## orthorhombic WP, P = 12 GPa
PBEsol results
average DOS within approximately ±0.2 eV of the Fermi level: 0.397 states/eV per atom

## WTe2, nanosheet, in the SnTe2 lattice
AM05 results
remark: doubtful: the average over energy may be far from the value at the Fermi level itself, and can even change the other way
average DOS within approximately ±0.2 eV of the Fermi level: 0.749 states/eV per atom